Calculations on the (10-10) hexagonal PtSnU surface (P-62m) (6.3 Å film) with PBEsol+D3(BJ)-ATM yield a WF of 3.39 eV. With r²SCAN, we obtain for a (100)-oriented film of CoLaNiP2 (about 8 Å thick, with Sc for the outermost La) a WF of 4.60 eV. With HSE, we obtain for the (10-10) surface of Ti2TaZn6 (P6/mmm) (12.6 Å film) a WF of 4.54 eV. Calculations on the (110) surface of NbCo4Al5 (P4/mmm) (8.0 Å film) with GGA-PBEsol yield a WF of 4.74 eV. With HSE, we obtain for the (010) surface of Ta5Mo (Cmmm) (6.9 Å film) a WF of 4.95 eV. Calculations on the (110) surface of YAg8 (I4/mmm) (12.4 Å film) with r²SCAN yield a WF of 4.06 eV. Calculations on the (100) surface of YRh2GaSi (P4/nmm) (4.1 Å film) with BEEF-vdW yield a WF of 4.32 eV. Calculations on the (101) tetragonal B2Fe2Gd surface (I4/mmm) (10.0 Å film) with r²SCAN (remark: doubtful: this method may have relaxed the cell to another structure than the given one) yield a WF of 4.62 eV. Calculations on the (11-20) rhombohedral AgAl2Cu4Ni surface (R3m) (6.2 Å film) with SG4 yield a WF of 4.60 eV. With HSE12, we obtain for the (100) orthorhombic PtTe5 surface (Cmmm) (8.2 Å film) (remark: doubtful) a WF of 4.87 eV. Calculations on the (010) orthorhombic CoFe4 surface (Fmmm) (4.0 Å film) with HSE yield a WF of 4.85 eV. With r²SCAN, we obtain for the (11-20) hexagonal C2InSSc4 surface (P-6m2) (5.0 Å film) a WF of 3.33 eV. With HSE, we obtain for the (001) tetragonal Pt8Te surface (I4/mmm) (4.0 Å film) a WF of 5.37 eV. Calculations on the (100) surface of TiMn2Ga3 (Cmmm) (3.8 Å film) with r²SCAN (remark: doubtful) yield a WF of 4.27 eV. Calculations on the (110) tetragonal BiHfZr surface (I4mm) (13.2 Å film) with TM yield a WF of 3.83 eV. With GGA-PBEsol, we obtain for the (100) tetragonal SnV2 surface (I4/mmm) (6.5 Å film) a WF of 3.91 eV.